| formula | system | method | remark | result |
|---|---|---|---|---|
| gaseous MoI5 | name: molybdenum pentaiodide | G0W0@ωB97X-D3(BJ)//ωB97X-D3(BJ) | not checked against measurements | binding energy of occupied level 7, counted from the highest, with levels of like energy grouped 11.1 eV; binding energy of occupied level 8, counted from the highest, with levels of like energy grouped 11.6 eV; binding energy of occupied level 9, counted from the highest, with levels of like energy grouped 11.7 eV; binding energy of occupied level 10, counted from the highest, with levels of like energy grouped 11.7 eV; binding energy of occupied level 11, counted from the highest, with levels of like energy grouped 11.9 eV; binding energy of occupied level 12, counted from the highest, with levels of like energy grouped 12.2 eV |
| gaseous YCl2(OiPr) | name: dichloro(isopropoxo)yttrium | G0W0@ωB97X-D3(BJ)//ωB97X-D3(BJ) | not checked against measurements | binding energy of occupied level 7, counted from the highest, with levels of like energy grouped 13.7 eV; binding energy of occupied level 8, counted from the highest, with levels of like energy grouped 14.1 eV; binding energy of occupied level 9, counted from the highest, with levels of like energy grouped 15.1 eV; binding energy of occupied level 10, counted from the highest, with levels of like energy grouped 15.7 eV; binding energy of occupied level 11, counted from the highest, with levels of like energy grouped 16.5 eV; binding energy of occupied level 12, counted from the highest, with levels of like energy grouped 19.5 eV |
| gaseous ZrCl4(AsH3) | name: (arsine)tetrachlorozirconium | G0W0@ωB97X-D3(BJ)//ωB97X-D3(BJ) | not checked against measurements | binding energy of occupied level 7, counted from the highest, with levels of like energy grouped 13.6 eV; binding energy of occupied level 8, counted from the highest, with levels of like energy grouped 14.5 eV; binding energy of occupied level 9, counted from the highest, with levels of like energy grouped 22.0 eV; binding energy of occupied level 10, counted from the highest, with levels of like energy grouped 24.3 eV; binding energy of occupied level 11, counted from the highest, with levels of like energy grouped 24.7 eV; binding energy of occupied level 12, counted from the highest, with levels of like energy grouped 38.6 eV |
| gaseous V(SiH3)3 | name: tris(silyl)vanadium | G0W0@ωB97X-D3(BJ)//ωB97X-D3(BJ) | not checked against measurements | binding energy of occupied level 7, counted from the highest, with levels of like energy grouped 11.1 eV; binding energy of occupied level 8, counted from the highest, with levels of like energy grouped 11.1 eV; binding energy of occupied level 9, counted from the highest, with levels of like energy grouped 11.2 eV; binding energy of occupied level 10, counted from the highest, with levels of like energy grouped 11.3 eV; binding energy of occupied level 11, counted from the highest, with levels of like energy grouped 12.7 eV; binding energy of occupied level 12, counted from the highest, with levels of like energy grouped 12.8 eV |
| gaseous TaF4Cl | name: chlorotetrafluorotantalum | G0W0@ωB97X-D3(BJ)//ωB97X-D3(BJ) | not checked against measurements | binding energy of occupied level 7, counted from the highest, with levels of like energy grouped 15.8 eV; binding energy of occupied level 8, counted from the highest, with levels of like energy grouped 16.2 eV; binding energy of occupied level 9, counted from the highest, with levels of like energy grouped 16.9 eV; binding energy of occupied level 10, counted from the highest, with levels of like energy grouped 17.5 eV; binding energy of occupied level 11, counted from the highest, with levels of like energy grouped 17.6 eV; binding energy of occupied level 12, counted from the highest, with levels of like energy grouped 18.1 eV |
| gaseous InFCl | name: chlorofluoroindium | G0W0@ωB97X-D3(BJ)//ωB97X-D3(BJ) | not checked against measurements | binding energy of occupied level 7, counted from the highest, with levels of like energy grouped 14.8 eV; binding energy of occupied level 8, counted from the highest, with levels of like energy grouped 15.4 eV; binding energy of occupied level 9, counted from the highest, with levels of like energy grouped 24.5 eV; binding energy of occupied level 10, counted from the highest, with levels of like energy grouped 26.0 eV; binding energy of occupied level 11, counted from the highest, with levels of like energy grouped 26.0 eV; binding energy of occupied level 12, counted from the highest, with levels of like energy grouped 26.2 eV |
| gaseous SiCl2(NiPr2) | name: dichloro(diisopropylamido)silicon | G0W0@ωB97X-D3(BJ)//ωB97X-D3(BJ) | not checked against measurements | binding energy of occupied level 7, counted from the highest, with levels of like energy grouped 12.1 eV; binding energy of occupied level 8, counted from the highest, with levels of like energy grouped 12.4 eV; binding energy of occupied level 9, counted from the highest, with levels of like energy grouped 12.5 eV; binding energy of occupied level 10, counted from the highest, with levels of like energy grouped 12.6 eV; binding energy of occupied level 11, counted from the highest, with levels of like energy grouped 12.7 eV; binding energy of occupied level 12, counted from the highest, with levels of like energy grouped 13.0 eV |
| gaseous AsO | name: arsenic monoxide | G0W0@ωB97X-D3(BJ)//ωB97X-D3(BJ) | not checked against measurements | binding energy of occupied level 7, counted from the highest, with levels of like energy grouped 29.6 eV |
| gaseous SiCl3(Me-amd) | name: trichloro(N,N'-dimethylacetamidinato)silane | G0W0@ωB97X-D3(BJ)//ωB97X-D3(BJ) | - | binding energy of occupied level 7, counted from the highest, with levels of like energy grouped 11.9 eV; binding energy of occupied level 8, counted from the highest, with levels of like energy grouped 12.7 eV; binding energy of occupied level 9, counted from the highest, with levels of like energy grouped 13.1 eV; binding energy of occupied level 10, counted from the highest, with levels of like energy grouped 13.8 eV; binding energy of occupied level 11, counted from the highest, with levels of like energy grouped 14.0 eV; binding energy of occupied level 12, counted from the highest, with levels of like energy grouped 14.7 eV |
| gaseous SiH2Br | name: bromosilyl radical | G0W0@ωB97X-D3(BJ)//ωB97X-D3(BJ) | not checked against measurements | binding energy of occupied level 7, counted from the highest, with levels of like energy grouped 13.4 eV; binding energy of occupied level 8, counted from the highest, with levels of like energy grouped 13.7 eV; binding energy of occupied level 9, counted from the highest, with levels of like energy grouped 17.4 eV; binding energy of occupied level 10, counted from the highest, with levels of like energy grouped 18.1 eV; binding energy of occupied level 11, counted from the highest, with levels of like energy grouped 24.6 eV |
| gaseous Mo(NH2)2 | name: diamidomolybdenum | G0W0@ωB97X-D3(BJ)//ωB97X-D3(BJ) | not checked against measurements | binding energy of occupied level 7, counted from the highest, with levels of like energy grouped 12.2 eV; binding energy of occupied level 8, counted from the highest, with levels of like energy grouped 13.6 eV; binding energy of occupied level 9, counted from the highest, with levels of like energy grouped 14.0 eV; binding energy of occupied level 10, counted from the highest, with levels of like energy grouped 15.8 eV; binding energy of occupied level 11, counted from the highest, with levels of like energy grouped 25.5 eV |
| gaseous W(CO)5(PH3) | name: pentacarbonyl(phosphine)tungsten | G0W0@ωB97X-D3(BJ)//ωB97X-D3(BJ) | not checked against measurements | binding energy of occupied level 7, counted from the highest, with levels of like energy grouped 15.2 eV; binding energy of occupied level 8, counted from the highest, with levels of like energy grouped 15.3 eV; binding energy of occupied level 9, counted from the highest, with levels of like energy grouped 15.6 eV; binding energy of occupied level 10, counted from the highest, with levels of like energy grouped 16.4 eV; binding energy of occupied level 11, counted from the highest, with levels of like energy grouped 18.5 eV; binding energy of occupied level 12, counted from the highest, with levels of like energy grouped 19.1 eV |
| gaseous GeMe2(OMe) | name: methoxodimethylgermanium | G0W0@ωB97X-D3(BJ)//ωB97X-D3(BJ) | not checked against measurements | binding energy of occupied level 7, counted from the highest, with levels of like energy grouped 13.7 eV; binding energy of occupied level 8, counted from the highest, with levels of like energy grouped 14.1 eV; binding energy of occupied level 9, counted from the highest, with levels of like energy grouped 14.5 eV; binding energy of occupied level 10, counted from the highest, with levels of like energy grouped 14.6 eV; binding energy of occupied level 11, counted from the highest, with levels of like energy grouped 14.7 eV; binding energy of occupied level 12, counted from the highest, with levels of like energy grouped 15.2 eV |
| gaseous Mo(C2H4)(CO)5 | name: pentacarbonyl(ethylene)molybdenum | G0W0@ωB97X-D3(BJ)//ωB97X-D3(BJ) | not checked against measurements | binding energy of occupied level 7, counted from the highest, with levels of like energy grouped 15.0 eV; binding energy of occupied level 8, counted from the highest, with levels of like energy grouped 15.4 eV; binding energy of occupied level 9, counted from the highest, with levels of like energy grouped 15.8 eV; binding energy of occupied level 10, counted from the highest, with levels of like energy grouped 16.1 eV; binding energy of occupied level 11, counted from the highest, with levels of like energy grouped 16.7 eV; binding energy of occupied level 12, counted from the highest, with levels of like energy grouped 18.6 eV |
| gaseous CrO2H(OiPr) | name: hydrido(isopropoxo)dioxochromium | G0W0@ωB97X-D3(BJ)//ωB97X-D3(BJ) | not checked against measurements | binding energy of occupied level 7, counted from the highest, with levels of like energy grouped 13.5 eV; binding energy of occupied level 8, counted from the highest, with levels of like energy grouped 13.6 eV; binding energy of occupied level 9, counted from the highest, with levels of like energy grouped 14.2 eV; binding energy of occupied level 10, counted from the highest, with levels of like energy grouped 14.3 eV; binding energy of occupied level 11, counted from the highest, with levels of like energy grouped 14.5 eV; binding energy of occupied level 12, counted from the highest, with levels of like energy grouped 14.9 eV |
| gaseous MoO(NMe2) | name: (dimethylamido)oxomolybdenum | G0W0@ωB97X-D3(BJ)//ωB97X-D3(BJ) | not checked against measurements | binding energy of occupied level 7, counted from the highest, with levels of like energy grouped 11.3 eV; binding energy of occupied level 8, counted from the highest, with levels of like energy grouped 11.9 eV; binding energy of occupied level 9, counted from the highest, with levels of like energy grouped 12.0 eV; binding energy of occupied level 10, counted from the highest, with levels of like energy grouped 12.2 eV; binding energy of occupied level 11, counted from the highest, with levels of like energy grouped 12.3 eV; binding energy of occupied level 12, counted from the highest, with levels of like energy grouped 12.8 eV |
| gaseous TiF3(NMe2) | name: (dimethylamido)trifluorotitanium | G0W0@ωB97X-D3(BJ)//ωB97X-D3(BJ) | not checked against measurements | binding energy of occupied level 7, counted from the highest, with levels of like energy grouped 14.7 eV; binding energy of occupied level 8, counted from the highest, with levels of like energy grouped 15.1 eV; binding energy of occupied level 9, counted from the highest, with levels of like energy grouped 15.6 eV; binding energy of occupied level 10, counted from the highest, with levels of like energy grouped 15.9 eV; binding energy of occupied level 11, counted from the highest, with levels of like energy grouped 16.2 eV; binding energy of occupied level 12, counted from the highest, with levels of like energy grouped 16.4 eV |
| gaseous HfH2Cl2 | name: dichlorodihydridohafnium | G0W0@ωB97X-D3(BJ)//ωB97X-D3(BJ) | not checked against measurements | binding energy of occupied level 7, counted from the highest, with levels of like energy grouped 14.1 eV; binding energy of occupied level 8, counted from the highest, with levels of like energy grouped 25.0 eV |
| gaseous Nb(NEt2)3 | name: tris(diethylamido)niobium | G0W0@ωB97X-D3(BJ)//ωB97X-D3(BJ) | not checked against measurements | binding energy of occupied level 7, counted from the highest, with levels of like energy grouped 10.7 eV; binding energy of occupied level 8, counted from the highest, with levels of like energy grouped 11.1 eV; binding energy of occupied level 9, counted from the highest, with levels of like energy grouped 11.7 eV; binding energy of occupied level 10, counted from the highest, with levels of like energy grouped 11.8 eV; binding energy of occupied level 11, counted from the highest, with levels of like energy grouped 12.2 eV; binding energy of occupied level 12, counted from the highest, with levels of like energy grouped 12.5 eV |
| gaseous MoOF2 | name: difluorooxomolybdenum | G0W0@ωB97X-D3(BJ)//ωB97X-D3(BJ) | not checked against measurements | binding energy of occupied level 7, counted from the highest, with levels of like energy grouped 15.0 eV; binding energy of occupied level 8, counted from the highest, with levels of like energy grouped 15.2 eV; binding energy of occupied level 9, counted from the highest, with levels of like energy grouped 15.8 eV; binding energy of occupied level 10, counted from the highest, with levels of like energy grouped 16.1 eV; binding energy of occupied level 11, counted from the highest, with levels of like energy grouped 16.4 eV; binding energy of occupied level 12, counted from the highest, with levels of like energy grouped 16.7 eV |
| gaseous Au(C2H4) | name: (ethylene)gold | G0W0@ωB97X-D3(BJ)//ωB97X-D3(BJ) | not checked against measurements | binding energy of occupied level 7, counted from the highest, with levels of like energy grouped 12.3 eV; binding energy of occupied level 8, counted from the highest, with levels of like energy grouped 12.8 eV; binding energy of occupied level 9, counted from the highest, with levels of like energy grouped 14.0 eV; binding energy of occupied level 10, counted from the highest, with levels of like energy grouped 15.7 eV; binding energy of occupied level 11, counted from the highest, with levels of like energy grouped 17.2 eV; binding energy of occupied level 12, counted from the highest, with levels of like energy grouped 20.4 eV |
| gaseous ReCl5 | name: rhenium pentachloride | G0W0@ωB97X-D3(BJ)//ωB97X-D3(BJ) | not checked against measurements | binding energy of occupied level 7, counted from the highest, with levels of like energy grouped 13.5 eV; binding energy of occupied level 8, counted from the highest, with levels of like energy grouped 14.1 eV; binding energy of occupied level 9, counted from the highest, with levels of like energy grouped 14.3 eV; binding energy of occupied level 10, counted from the highest, with levels of like energy grouped 14.9 eV; binding energy of occupied level 11, counted from the highest, with levels of like energy grouped 14.9 eV; binding energy of occupied level 12, counted from the highest, with levels of like energy grouped 15.2 eV |
| gaseous SeO2(OH) | name: hydroxodioxoselenium | G0W0@ωB97X-D3(BJ)//ωB97X-D3(BJ) | not checked against measurements | binding energy of occupied level 7, counted from the highest, with levels of like energy grouped 13.8 eV; binding energy of occupied level 8, counted from the highest, with levels of like energy grouped 14.8 eV; binding energy of occupied level 9, counted from the highest, with levels of like energy grouped 15.5 eV; binding energy of occupied level 10, counted from the highest, with levels of like energy grouped 15.7 eV; binding energy of occupied level 11, counted from the highest, with levels of like energy grouped 16.1 eV; binding energy of occupied level 12, counted from the highest, with levels of like energy grouped 16.2 eV |
| gaseous SiMe2(NCO) | name: (isocyanato)dimethylsilicon | G0W0@ωB97X-D3(BJ)//ωB97X-D3(BJ) | not checked against measurements | binding energy of occupied level 7, counted from the highest, with levels of like energy grouped 14.0 eV; binding energy of occupied level 8, counted from the highest, with levels of like energy grouped 14.4 eV; binding energy of occupied level 9, counted from the highest, with levels of like energy grouped 14.9 eV; binding energy of occupied level 10, counted from the highest, with levels of like energy grouped 15.1 eV; binding energy of occupied level 11, counted from the highest, with levels of like energy grouped 15.8 eV; binding energy of occupied level 12, counted from the highest, with levels of like energy grouped 17.1 eV |
| gaseous SiF2(NEtMe) | name: (ethylmethylamido)difluorosilicon | G0W0@ωB97X-D3(BJ)//ωB97X-D3(BJ) | not checked against measurements | binding energy of occupied level 7, counted from the highest, with levels of like energy grouped 14.3 eV; binding energy of occupied level 8, counted from the highest, with levels of like energy grouped 14.8 eV; binding energy of occupied level 9, counted from the highest, with levels of like energy grouped 15.2 eV; binding energy of occupied level 10, counted from the highest, with levels of like energy grouped 15.5 eV; binding energy of occupied level 11, counted from the highest, with levels of like energy grouped 15.7 eV; binding energy of occupied level 12, counted from the highest, with levels of like energy grouped 16.2 eV |
| gaseous BCl2(StBu) | name: (tert-butanethiolato)dichloroborane | G0W0@ωB97X-D3(BJ)//ωB97X-D3(BJ) | - | binding energy of occupied level 7, counted from the highest, with levels of like energy grouped 13.5 eV; binding energy of occupied level 8, counted from the highest, with levels of like energy grouped 13.6 eV; binding energy of occupied level 9, counted from the highest, with levels of like energy grouped 14.3 eV; binding energy of occupied level 10, counted from the highest, with levels of like energy grouped 14.6 eV; binding energy of occupied level 11, counted from the highest, with levels of like energy grouped 15.8 eV; binding energy of occupied level 12, counted from the highest, with levels of like energy grouped 16.9 eV |
| gaseous Fe(PF3)3 | name: tris(trifluorophosphine)iron | G0W0@ωB97X-D3(BJ)//ωB97X-D3(BJ) | not checked against measurements | binding energy of occupied level 7, counted from the highest, with levels of like energy grouped 15.7 eV; binding energy of occupied level 8, counted from the highest, with levels of like energy grouped 16.1 eV; binding energy of occupied level 9, counted from the highest, with levels of like energy grouped 16.4 eV; binding energy of occupied level 10, counted from the highest, with levels of like energy grouped 17.3 eV; binding energy of occupied level 11, counted from the highest, with levels of like energy grouped 18.4 eV; binding energy of occupied level 12, counted from the highest, with levels of like energy grouped 19.1 eV |
| gaseous BHI | name: hydridoiodoboron | G0W0@ωB97X-D3(BJ)//ωB97X-D3(BJ) | not checked against measurements | binding energy of occupied level 7, counted from the highest, with levels of like energy grouped 16.2 eV; binding energy of occupied level 8, counted from the highest, with levels of like energy grouped 16.9 eV; binding energy of occupied level 9, counted from the highest, with levels of like energy grouped 22.1 eV |
| gaseous GeMe(OH)2 | name: dihydroxo(methyl)germanium | G0W0@ωB97X-D3(BJ)//ωB97X-D3(BJ) | not checked against measurements | binding energy of occupied level 7, counted from the highest, with levels of like energy grouped 14.0 eV; binding energy of occupied level 8, counted from the highest, with levels of like energy grouped 14.4 eV; binding energy of occupied level 9, counted from the highest, with levels of like energy grouped 14.7 eV; binding energy of occupied level 10, counted from the highest, with levels of like energy grouped 15.0 eV; binding energy of occupied level 11, counted from the highest, with levels of like energy grouped 16.7 eV; binding energy of occupied level 12, counted from the highest, with levels of like energy grouped 18.3 eV |
| gaseous SeCl(NEt2) | name: chloro(diethylamido)selenium | G0W0@ωB97X-D3(BJ)//ωB97X-D3(BJ) | - | binding energy of occupied level 7, counted from the highest, with levels of like energy grouped 12.8 eV; binding energy of occupied level 8, counted from the highest, with levels of like energy grouped 13.4 eV; binding energy of occupied level 9, counted from the highest, with levels of like energy grouped 13.6 eV; binding energy of occupied level 10, counted from the highest, with levels of like energy grouped 14.5 eV; binding energy of occupied level 11, counted from the highest, with levels of like energy grouped 15.1 eV; binding energy of occupied level 12, counted from the highest, with levels of like energy grouped 15.6 eV |
| gaseous As(SH) | name: (sulfanyl)arsenic | G0W0@ωB97X-D3(BJ)//ωB97X-D3(BJ) | not checked against measurements | binding energy of occupied level 7, counted from the highest, with levels of like energy grouped 14.5 eV; binding energy of occupied level 8, counted from the highest, with levels of like energy grouped 17.3 eV; binding energy of occupied level 9, counted from the highest, with levels of like energy grouped 18.8 eV; binding energy of occupied level 10, counted from the highest, with levels of like energy grouped 23.3 eV |
| gaseous Hnacnac | name: N,N'-dimethyl-2,4-pentanediimine (enamine) | G0W0@ωB97X-D3(BJ)//ωB97X-D3(BJ) | - | binding energy of occupied level 7, counted from the highest, with levels of like energy grouped 13.6 eV; binding energy of occupied level 8, counted from the highest, with levels of like energy grouped 13.9 eV; binding energy of occupied level 9, counted from the highest, with levels of like energy grouped 14.3 eV; binding energy of occupied level 10, counted from the highest, with levels of like energy grouped 14.5 eV; binding energy of occupied level 11, counted from the highest, with levels of like energy grouped 14.7 eV; binding energy of occupied level 12, counted from the highest, with levels of like energy grouped 15.0 eV |